Relaxed structures from a DFT study of In on P's site near the interface of Al2O3 on In-terminated InP(001)

They can include metastable forms and reference structures, such as a clean host or a free molecule. Learned potentials proposed many of the starting structures, and made any amorphous part.

A periodic cell (Al58H2In57O98P47, charge +2, net moment 2 μB), relaxed in HSE06:
262
Lattice="11.8136 0 0 0 11.8136 0 0.3338 0.4991 31.6408" pbc="T T T"
In 6.435 5.613 0.015
O 7.524 10.607 0.008
In 8.975 3.028 0.199
In 2.675 3.219 0.186
In 11.586 6.201 0.156
In 5.948 0.064 0.331
In 8.807 9.127 0.6
In 2.89 9.138 0.937
P 4.452 4.681 1.49
P 7.36 1.718 1.674
P 10.287 4.623 1.708
P 7.29 7.422 1.725
P 10.494 10.717 1.688
P 1.459 1.66 1.807
P 1.372 7.418 1.821
P 4.501 10.659 2.025
In 8.904 0.223 3.121
In 5.799 3.201 3.063
In 3.095 6.079 3.143
In 11.784 3.171 3.161
In 8.829 6.069 3.195
In 11.782 9.142 3.16
In 5.955 8.972 3.264
In 2.906 0.303 3.361
P 1.563 4.603 4.622
P 7.268 4.636 4.634
P 10.316 7.62 4.631
P 4.477 1.747 4.732
P 10.328 1.718 4.713
P 4.412 7.587 4.742
P 1.46 10.534 4.747
P 7.452 10.535 4.657
In 0.258 6.351 5.917
In 8.55 2.976 5.993
In 5.922 0.161 6.126
In 11.797 0.216 6.186
In 2.984 3.185 6.204
In 5.878 6.093 6.186
In 2.976 9.108 6.199
In 8.918 9.102 6.162
In 10.517 4.478 7.463
P 7.402 7.606 7.62
P 7.339 1.606 7.711
P 1.501 1.684 7.67
P 4.441 4.643 7.698
P 1.534 7.624 7.692
P 4.464 10.553 7.667
P 10.356 10.551 7.681
In 5.898 3.15 9.149
In 11.844 9.098 9.139
In 2.996 0.201 9.174
In 8.897 0.191 9.171
In 2.994 6.123 9.162
In 5.919 9.093 9.171
In 0.204 2.999 9.432
In 8.622 6.394 9.44
P 4.486 7.571 10.641
P 1.496 10.549 10.638
P 7.427 10.532 10.645
P 10.361 1.616 10.718
P 4.458 1.689 10.651
P 7.402 4.598 10.659
P 1.556 4.689 10.71
P 10.427 7.601 10.672
In 5.977 0.237 12.123
In 2.968 9.042 12.083
In 3.021 3.172 12.159
In 8.942 3.183 12.161
In 5.949 6.131 12.19
In 11.862 6.107 12.224
In 8.894 9.082 12.163
In 11.869 11.974 12.221
P 4.459 10.527 13.483
P 7.446 1.739 13.586
P 1.496 1.754 13.608
P 4.488 4.633 13.627
P 1.518 7.63 13.644
P 7.487 7.563 13.647
P 10.391 4.628 13.667
P 10.346 10.517 13.657
In 3.038 12.043 14.94
In 5.988 9.163 14.987
In 8.909 0.279 15.098
In 5.954 3.159 15.119
In 3 6.11 15.082
In 11.848 3.175 15.211
In 8.946 6.07 15.207
In 11.776 9.014 15.169
P 4.607 7.583 16.447
P 1.412 10.736 16.391
P 4.637 1.459 16.468
P 7.28 10.75 16.481
P 1.564 4.691 16.607
P 10.403 1.635 16.662
P 7.427 4.577 16.659
P 10.485 7.442 16.756
In 2.965 9.106 17.471
In 8.814 9.11 17.576
In 3.045 2.925 17.677
In 6.316 6.44 17.987
In 0.324 0.434 18.207
In 8.838 2.971 18.183
O 1.469 7.955 18.364
In 6.042 0.339 18.493
In 0.478 6.163 18.487
O 7.277 8.118 18.615
O 1.493 2.038 18.784
O 7.769 1.393 19.148
O 4.425 3.32 19.158
H 9.621 4.063 19.263
O 2.671 10.136 19.307
O 8.616 10.228 19.375
O 4.298 0.682 19.748
O 3.365 5.997 19.675
Al 1.29 8.995 19.761
O 5.626 10.266 19.812
O 0.685 4.602 19.916
Al 7.124 9.3 19.943
Al 4.571 4.819 20.01
O 6.049 5.821 19.971
O 11.397 9.344 20.009
O 11.513 11.79 20.109
Al 1.1 2.92 20.251
Al 3.955 10.849 20.328
Al 10.083 10.66 20.353
O 11.708 6.948 20.634
Al 4.354 2.229 20.75
Al 7.944 1.411 20.966
O 11.379 2.472 20.992
O 6.228 2.165 21.119
O 2.246 8.327 21.101
O 2.576 2.941 21.232
Al 3.065 6.809 21.15
O 9.502 0.447 21.347
Al 0.424 5.5 21.405
O 7.132 8.234 21.403
Al 6.178 6.711 21.543
Al 10.937 8.339 21.515
O 4.739 4.007 21.588
O 9.538 9.552 21.638
O 8.507 3.061 21.678
Al 11.334 0.816 21.824
O 3.153 10.653 21.98
Al 10.23 3.26 22.123
Al 6.667 3.667 22.113
O 2.088 5.653 22.135
O 4.52 6.922 22.143
O 7.277 11.946 22.138
O 4.247 1.162 22.333
O 10.901 4.886 22.399
O 1.208 0.909 22.544
O 6.909 5.433 22.542
Al 3.039 4.081 22.602
O 9.828 7.383 22.646
Al 2.134 9.263 22.621
Al 8.437 8.567 22.709
O 0.318 9.059 22.682
Al 5.925 1.073 22.793
Al 8.916 11.503 23.023
Al 2.819 12.139 22.993
O 10.809 11.464 23.228
O 10.935 2.277 23.423
O 6.477 2.673 23.558
Al 10.24 6.02 23.65
O 1.573 3.732 23.766
O 2.861 8.116 23.786
O 4.125 4.782 23.852
O 8.499 9.972 23.893
Al 0.999 2.042 23.954
Al 3.786 6.582 23.955
Al 11.749 10.226 23.979
O 7.561 7.695 24.057
O 8.771 1.105 24.166
Al 7.278 5.981 24.223
O 1.767 10.352 24.22
O 8.93 5.17 24.439
O 2.741 1.273 24.521
O 6.09 0.44 24.556
O 11.709 6.368 24.587
Al 7.27 1.739 24.796
Al 1.156 5.102 24.878
O 5.236 6.815 24.939
Al 10.242 1.624 25.091
Al 2.388 9.003 25.242
Al 8.149 8.947 25.334
O 12.021 1.44 25.413
Al 4.998 4.715 25.397
O 6.764 4.787 25.421
O 2.603 5.934 25.398
O 10.979 9.558 25.411
O 6.329 9.585 25.649
O 9.433 7.567 25.771
Al 8.476 4.106 25.896
Al 11.369 7.776 25.873
Al 3.619 1.511 26.04
O 10.16 3.304 25.953
Al 5.983 11.274 26.014
O 4.523 3.096 26.122
Al 5.388 8.166 26.096
O 7.756 2.484 26.264
O 1.249 8.332 26.372
O 3.723 8.816 26.352
O 9.694 0.444 26.495
O 0.998 4.315 26.472
O 4.495 11.914 26.709
O 8.612 9.682 26.949
Al 10.274 10.503 26.892
Al 0.691 1.012 27.014
Al 2.613 5.131 27.132
O 4.503 5.421 27.078
Al 11.358 3.603 27.231
O 11.136 6.53 27.181
Al 9.38 6.593 27.232
O 12.044 11.197 27.229
O 2.324 1.537 27.288
O 6.593 7.529 27.323
O 8.678 5.005 27.441
O 6.841 12.077 27.374
Al 8.365 1.216 27.571
Al 2.614 8.157 27.75
Al 4.789 3.737 27.879
O 11.464 2.016 28.06
O 1.988 6.48 28.114
Al 5.582 6.368 28.31
Al 7.831 8.756 28.324
O 3.046 3.873 28.388
O 10.884 9.372 28.392
Al 5.301 0.505 28.468
Al 0.336 6.13 28.525
O 4.235 7.714 28.522
O 4.826 2.179 28.6
O 6.207 4.637 28.623
O 8.703 2.622 28.748
O 8.951 7.382 28.699
O 11.639 4.453 28.81
O 2.002 9.59 28.834
Al 0.393 10.416 28.771
Al 3.009 2.015 28.909
Al 7.926 4.194 28.899
O 6.451 9.717 28.992
O 9.029 12.023 29.026
O 3.63 12.028 29.279
Al 10.418 1.274 29.365
Al 5.26 8.605 29.648
Al 10.176 8.318 29.689
O 11.621 7.109 29.802
Al 7.751 10.997 29.85
O 8.721 9.462 29.873
Al 3.018 10.575 29.927
O 11.657 11.764 29.853
O 6.327 12.161 29.94
O 6.076 7.06 29.994
O 1.699 2.196 30.142
Al 0.476 3.481 30.151
O 8.104 4.751 30.628
O 10.831 2.482 30.73
O 4.19 9.476 30.691
H 4.259 2.907 30.913
O 1.21 4.705 31.21
O 2.07 10.886 31.372
O 10.457 8.281 31.481
In 0.739 0.645 31.629

A periodic cell (Al58H2In57O98P47, charge +2), relaxed in HSE06:
262
Lattice="11.8136 0 0 0 11.8136 0 0.3338 0.4991 31.6408" pbc="T T T"
In 6.456 5.614 0.014
O 7.532 10.599 0.012
In 8.994 3.039 0.212
In 2.681 3.222 0.198
In 11.594 6.213 0.162
In 5.966 0.069 0.337
In 8.827 9.139 0.625
In 2.894 9.149 0.939
P 4.492 4.674 1.492
P 7.383 1.721 1.679
P 10.302 4.634 1.721
P 7.326 7.409 1.742
P 10.511 10.722 1.725
P 1.446 1.672 1.811
P 1.388 7.421 1.818
P 4.513 10.664 2.025
In 8.929 0.253 3.148
In 5.844 3.211 3.082
In 3.128 6.083 3.119
In 11.801 3.196 3.191
In 8.859 6.066 3.239
In 11.785 9.112 3.184
In 2.907 0.314 3.344
In 5.978 8.973 3.25
P 1.614 4.638 4.6
P 4.493 1.742 4.718
P 7.325 4.603 4.693
P 4.432 7.595 4.727
P 10.384 7.566 4.692
P 1.467 10.544 4.735
P 7.478 10.526 4.652
P 10.307 1.778 4.763
In 5.913 0.131 6.094
In 0.34 6.286 6.065
In 8.943 9.076 6.146
In 11.772 0.213 6.153
In 8.534 2.954 6.193
In 3.012 3.21 6.165
In 5.891 6.093 6.166
In 3.002 9.131 6.169
In 10.399 4.65 7.375
P 1.512 1.683 7.614
P 7.389 7.617 7.613
P 4.451 4.648 7.694
P 1.61 7.697 7.705
P 10.356 10.546 7.674
P 4.466 10.558 7.66
P 7.25 1.525 7.754
In 3.016 6.146 9.145
In 11.841 9.09 9.13
In 2.991 0.19 9.161
In 8.874 0.158 9.16
In 5.866 3.139 9.163
In 5.91 9.094 9.168
In 8.572 6.342 9.412
In 0.32 2.866 9.466
P 10.393 7.577 10.631
P 1.471 10.562 10.635
P 10.326 1.647 10.677
P 4.417 1.688 10.661
P 7.348 4.595 10.685
P 1.51 4.713 10.656
P 4.479 7.583 10.655
P 7.409 10.525 10.658
In 5.955 0.24 12.122
In 2.98 3.185 12.149
In 2.947 9.055 12.079
In 8.877 9.06 12.147
In 8.917 3.203 12.162
In 5.923 6.14 12.208
In 11.821 6.118 12.208
In 11.843 11.987 12.209
P 4.439 10.532 13.485
P 7.429 1.742 13.579
P 1.465 1.764 13.603
P 4.446 4.639 13.623
P 1.492 7.631 13.627
P 10.321 10.52 13.635
P 10.374 4.633 13.669
P 7.473 7.565 13.656
In 3.017 0.239 14.934
In 5.971 9.17 14.987
In 8.89 0.281 15.092
In 5.928 3.163 15.109
In 2.969 6.119 15.084
In 11.828 3.183 15.218
In 8.93 6.074 15.213
In 11.759 9.024 15.156
P 4.589 7.587 16.442
P 1.395 10.742 16.385
P 4.62 1.462 16.464
P 7.266 10.754 16.481
P 1.545 4.696 16.614
P 10.385 1.635 16.659
P 7.403 4.579 16.654
P 10.475 7.45 16.752
In 2.953 9.116 17.466
In 8.803 9.114 17.575
In 3.035 2.932 17.679
In 6.297 6.446 17.987
In 0.31 0.44 18.208
In 8.818 2.973 18.18
O 1.462 7.961 18.363
In 6.034 0.339 18.495
In 0.469 6.171 18.498
O 7.264 8.123 18.611
O 1.484 2.04 18.782
O 7.762 1.392 19.148
O 4.421 3.32 19.157
H 9.607 4.068 19.252
O 2.667 10.14 19.305
O 8.612 10.227 19.375
O 4.293 0.683 19.746
O 3.363 5.997 19.674
Al 1.288 9 19.762
O 5.622 10.268 19.814
O 0.683 4.602 19.918
Al 7.12 9.301 19.946
Al 4.568 4.818 20.012
O 6.045 5.821 19.97
O 11.396 9.344 20.012
O 11.508 11.791 20.108
Al 1.095 2.92 20.253
Al 3.952 10.85 20.329
Al 10.08 10.66 20.355
O 11.702 6.945 20.632
Al 4.351 2.229 20.753
Al 7.94 1.41 20.969
O 11.374 2.472 20.992
O 6.224 2.164 21.12
O 2.244 8.326 21.1
O 2.574 2.94 21.232
Al 3.063 6.809 21.151
O 9.499 0.445 21.348
Al 0.421 5.498 21.409
O 7.13 8.232 21.403
Al 6.176 6.71 21.544
Al 10.935 8.339 21.516
O 4.736 4.005 21.588
O 9.534 9.55 21.637
O 8.504 3.06 21.678
Al 11.33 0.819 21.831
O 3.15 10.65 21.98
Al 10.227 3.26 22.125
Al 6.665 3.665 22.116
O 2.086 5.652 22.135
O 4.518 6.921 22.144
O 7.274 11.944 22.139
O 4.245 1.158 22.333
O 10.898 4.885 22.402
O 1.207 0.908 22.545
O 6.906 5.432 22.543
Al 3.037 4.081 22.604
O 9.828 7.382 22.647
Al 2.132 9.26 22.622
Al 8.436 8.565 22.711
O 0.317 9.057 22.683
Al 5.922 1.07 22.797
Al 8.913 11.502 23.026
Al 2.817 12.134 22.996
O 10.806 11.46 23.228
O 10.934 2.271 23.419
O 6.475 2.67 23.56
Al 10.239 6.021 23.655
O 1.572 3.731 23.767
O 2.861 8.114 23.787
O 4.125 4.78 23.853
O 8.498 9.969 23.894
Al 1.002 2.04 23.957
Al 3.787 6.581 23.96
Al 11.748 10.224 23.98
O 7.562 7.693 24.058
O 8.769 1.105 24.167
Al 7.275 5.98 24.226
O 1.768 10.351 24.218
O 8.927 5.168 24.438
O 2.742 1.272 24.522
O 6.089 0.438 24.557
O 11.711 6.366 24.588
Al 7.268 1.738 24.799
Al 1.157 5.101 24.882
O 5.239 6.814 24.939
Al 10.242 1.621 25.093
Al 2.39 9.003 25.244
Al 8.15 8.944 25.335
O 12.022 1.437 25.413
Al 4.998 4.711 25.399
O 6.764 4.783 25.422
O 2.606 5.932 25.401
O 10.981 9.556 25.413
O 6.33 9.583 25.65
O 9.436 7.563 25.77
Al 8.478 4.104 25.896
Al 11.371 7.775 25.876
Al 3.62 1.508 26.043
O 10.163 3.303 25.95
Al 5.983 11.271 26.016
O 4.526 3.093 26.124
Al 5.39 8.163 26.1
O 7.758 2.483 26.267
O 1.251 8.331 26.372
O 3.725 8.814 26.354
O 9.695 0.441 26.493
O 1.001 4.313 26.474
O 4.496 11.911 26.71
O 8.615 9.679 26.949
Al 10.276 10.501 26.895
Al 0.692 1.012 27.016
Al 2.615 5.13 27.137
O 4.508 5.418 27.081
Al 11.36 3.602 27.233
O 11.139 6.529 27.183
Al 9.383 6.592 27.235
O 12.046 11.196 27.232
O 2.325 1.536 27.291
O 6.597 7.524 27.323
O 8.685 5.002 27.441
O 6.842 12.076 27.374
Al 8.368 1.21 27.57
Al 2.615 8.157 27.754
Al 4.794 3.734 27.881
O 11.465 2.015 28.058
O 1.988 6.48 28.118
Al 5.589 6.365 28.314
Al 7.832 8.755 28.327
O 3.05 3.871 28.389
O 10.886 9.372 28.393
Al 5.306 0.501 28.473
Al 0.336 6.128 28.53
O 4.239 7.711 28.522
O 4.831 2.176 28.603
O 6.216 4.633 28.625
O 8.721 2.617 28.747
O 8.954 7.379 28.701
O 11.645 4.45 28.811
O 2.001 9.59 28.837
Al 0.391 10.42 28.777
Al 3.012 2.013 28.912
Al 7.938 4.19 28.901
O 6.448 9.717 28.988
O 9.03 12.02 29.026
O 3.635 12.027 29.279
Al 10.411 1.286 29.366
Al 5.262 8.604 29.65
Al 10.176 8.322 29.692
O 11.61 7.1 29.808
O 8.718 9.458 29.87
Al 3.019 10.576 29.928
Al 7.757 10.993 29.854
O 11.652 11.768 29.856
O 6.335 12.16 29.945
O 6.082 7.06 29.996
O 1.703 2.194 30.144
Al 0.486 3.484 30.156
O 8.122 4.749 30.626
O 10.838 2.486 30.734
O 4.191 9.476 30.69
H 4.257 2.909 30.915
O 1.221 4.711 31.209
O 2.073 10.895 31.372
O 10.481 8.314 31.479
In 0.733 0.646 31.633

A periodic cell (Al58H2In57O98P47, charge +1, net moment 3 μB), relaxed in HSE06:
262
Lattice="11.8136 0 0 0 11.8136 0 0.3338 0.4991 31.6408" pbc="T T T"
In 0.522 0.142 0.038
In 8.973 3.042 0.117
In 11.501 6.292 0.147
O 7.848 10.814 0.092
In 2.734 3.298 0.193
In 6.052 0.025 0.41
In 8.899 9.206 0.854
In 2.934 9.089 0.964
P 4.509 4.742 1.505
P 7.407 1.764 1.681
P 10.281 4.638 1.672
P 1.539 1.707 1.811
P 1.357 7.415 1.83
P 7.307 7.472 1.761
P 10.625 10.768 1.8
P 4.543 10.63 2.034
In 11.813 3.202 3.146
In 5.859 3.255 3.085
In 8.953 0.275 3.151
In 3.098 6.085 3.16
In 8.85 6.078 3.217
In 5.976 8.985 3.348
In 0.044 9.138 3.259
In 2.968 0.325 3.369
P 1.59 4.608 4.624
P 10.378 1.74 4.702
P 4.534 1.775 4.729
P 7.324 4.653 4.68
P 10.343 7.615 4.666
P 7.497 10.569 4.672
P 4.417 7.586 4.769
P 1.538 10.56 4.779
In 8.692 3.035 6.046
In 0.254 6.293 5.969
In 5.974 0.203 6.153
In 11.835 0.238 6.192
In 3.018 3.193 6.208
In 5.922 6.125 6.222
In 8.926 9.103 6.195
In 3.015 9.118 6.251
P 1.562 1.671 7.665
P 7.39 1.659 7.716
P 4.465 4.659 7.705
In 10.399 4.676 7.662
P 1.54 7.634 7.704
P 7.386 7.666 7.66
P 4.504 10.588 7.683
P 10.383 10.572 7.681
In 3.027 0.215 9.183
In 8.919 0.215 9.176
In 5.94 3.189 9.173
In 3.006 6.136 9.172
In 5.936 9.121 9.193
In 11.846 9.104 9.164
In 0.208 3.022 9.331
In 8.758 6.321 9.316
P 1.505 10.576 10.641
P 4.473 1.721 10.653
P 10.385 1.66 10.699
P 1.542 4.696 10.688
P 7.403 4.669 10.673
P 4.486 7.599 10.65
P 10.403 7.656 10.702
P 7.438 10.57 10.658
In 5.983 0.268 12.124
In 3.014 3.202 12.144
In 8.935 3.22 12.126
In 2.963 9.062 12.084
In 11.866 0.193 12.206
In 11.854 6.141 12.189
In 5.954 6.154 12.188
In 8.897 9.112 12.171
P 4.461 10.548 13.479
P 1.499 1.776 13.604
P 7.457 1.769 13.581
P 4.48 4.657 13.625
P 1.514 7.642 13.64
P 10.394 4.649 13.65
P 7.486 7.59 13.655
P 10.347 10.555 13.664
In 3.036 0.246 14.929
In 5.981 9.178 14.982
In 8.905 0.306 15.094
In 5.949 3.177 15.103
In 2.991 6.123 15.076
In 11.84 3.195 15.194
In 8.95 6.086 15.191
In 11.77 9.029 15.153
P 4.604 7.591 16.443
P 1.413 10.745 16.383
P 4.635 1.473 16.461
P 7.274 10.767 16.475
P 7.43 4.585 16.648
P 1.559 4.697 16.605
P 10.396 1.659 16.663
P 10.489 7.452 16.748
In 2.963 9.114 17.459
In 8.806 9.113 17.548
In 3.035 2.928 17.669
In 6.309 6.434 17.974
In 0.31 0.438 18.185
In 8.823 2.981 18.183
O 1.475 7.954 18.357
In 6.034 0.34 18.477
In 0.487 6.16 18.486
O 7.277 8.112 18.594
O 1.486 2.031 18.779
O 7.753 1.398 19.149
O 4.412 3.309 19.16
H 9.584 4.057 19.294
O 2.674 10.132 19.307
O 8.609 10.226 19.355
O 3.326 5.97 19.677
O 4.299 0.671 19.753
Al 1.297 8.995 19.751
O 5.622 10.255 19.807
O 0.66 4.583 19.915
Al 7.12 9.29 19.922
Al 4.551 4.81 20.01
O 6.022 5.818 19.96
O 11.406 9.338 20
O 11.501 11.784 20.091
Al 1.086 2.907 20.245
Al 10.076 10.646 20.332
Al 3.958 10.837 20.327
O 11.697 6.929 20.619
Al 4.346 2.219 20.751
Al 7.926 1.408 20.965
O 11.372 2.455 21.004
O 6.214 2.166 21.125
O 2.235 8.313 21.096
O 2.56 2.917 21.229
Al 3.035 6.786 21.153
O 9.489 0.436 21.336
Al 0.392 5.48 21.402
O 7.116 8.219 21.379
Al 6.155 6.701 21.535
Al 10.934 8.324 21.496
O 4.711 3.998 21.59
O 9.532 9.524 21.599
O 8.494 3.047 21.694
Al 11.331 0.79 21.804
O 3.148 10.633 21.982
Al 10.217 3.242 22.133
Al 6.654 3.659 22.125
O 2.057 5.629 22.138
O 4.494 6.884 22.135
O 7.264 11.948 22.142
O 4.237 1.149 22.34
O 10.872 4.873 22.404
O 1.202 0.89 22.546
O 6.874 5.425 22.545
Al 3.017 4.059 22.593
O 9.824 7.371 22.626
Al 2.125 9.24 22.621
Al 8.432 8.552 22.675
O 0.307 9.038 22.675
Al 5.911 1.057 22.813
Al 8.91 11.507 23.011
Al 2.814 12.115 22.994
O 10.806 11.447 23.202
O 10.927 2.278 23.441
O 6.452 2.659 23.57
Al 10.191 6.012 23.651
O 1.563 3.706 23.764
O 2.849 8.085 23.778
O 8.501 9.967 23.85
O 4.098 4.731 23.871
Al 0.986 2.022 23.952
Al 3.776 6.545 23.972
O 7.563 7.695 24.019
Al 11.734 10.206 23.969
O 8.772 1.098 24.16
Al 7.171 6.006 24.243
O 1.751 10.315 24.223
O 8.873 5.187 24.447
O 2.741 1.208 24.541
O 6.095 0.424 24.587
O 11.668 6.345 24.592
Al 7.271 1.727 24.799
Al 1.133 5.091 24.862
O 5.272 6.83 24.858
Al 10.23 1.636 25.103
Al 2.363 8.956 25.239
Al 8.136 8.949 25.284
O 12.015 1.429 25.414
Al 4.984 4.544 25.384
O 6.723 4.75 25.413
O 2.568 5.938 25.381
O 10.961 9.557 25.408
O 6.326 9.566 25.589
O 9.407 7.585 25.747
Al 8.454 4.126 25.897
Al 11.325 7.758 25.864
O 10.153 3.317 25.976
Al 5.376 8.159 26.043
Al 3.648 1.388 26.056
O 4.558 2.959 26.13
Al 6.043 11.241 26.058
O 7.771 2.493 26.243
O 0.996 4.28 26.449
O 1.21 8.306 26.373
O 3.696 8.743 26.35
O 9.692 0.467 26.499
O 4.535 11.818 26.747
O 8.562 9.719 26.889
Al 10.236 10.516 26.875
Al 0.714 0.975 26.993
O 4.463 5.318 27.006
Al 2.582 5.081 27.132
Al 11.37 3.589 27.233
O 11.061 6.535 27.192
Al 9.298 6.641 27.227
O 6.532 7.456 27.243
O 12.029 11.174 27.231
O 2.354 1.433 27.303
O 8.609 5.049 27.434
O 6.9 12.086 27.409
Al 8.386 1.291 27.59
Al 2.571 8.08 27.733
Al 4.775 3.644 27.885
O 11.513 1.999 28.048
O 1.905 6.421 28.102
Al 7.648 8.853 28.246
Al 5.524 6.324 28.253
O 3.036 3.791 28.366
O 10.794 9.426 28.413
Al 12.064 6.132 28.542
O 4.132 7.548 28.526
Al 5.354 12.18 28.522
O 4.854 2.081 28.626
O 6.126 4.626 28.636
O 6.097 9.683 28.645
O 8.825 7.469 28.653
O 8.538 2.682 28.757
O 11.642 4.433 28.812
O 1.981 9.527 28.838
Al 0.39 10.366 28.757
Al 3.037 1.924 28.926
Al 7.852 4.256 28.896
O 9.179 12.132 29.044
O 3.662 11.951 29.328
Al 10.634 1.219 29.406
Al 5.157 8.551 29.554
Al 10.004 8.393 29.661
O 11.476 7.113 29.799
O 8.476 9.539 29.759
O 6.085 7.083 29.927
Al 3.006 10.503 29.946
O 11.778 11.713 29.887
Al 8.001 11.198 29.968
O 6.413 12.038 30.012
O 1.72 2.155 30.144
Al 0.541 3.49 30.156
O 8.096 4.826 30.613
O 10.886 2.484 30.716
O 4.151 9.371 30.695
H 4.274 2.997 30.864
O 1.255 4.724 31.195
O 10.352 8.409 31.421
O 2.107 10.839 31.414
In 6.777 6.206 31.623
